First-principles data

compound & symmetry & functional & remark & ΔE$_{mix}$ vs. F$\bar{4}$3m Ti$_{4}$CuTe$_{8}$ and F$\bar{4}$3m Cr$_{4}$CuTe$_{8}$ [meV/atom] \\
\hline
TiCr$_{3}$CuTe$_{8}$ & R3m, rhombohedral & vdW-DF-C09 & doubtful: it includes the strain energy of another functional's geometry & -0.189 \\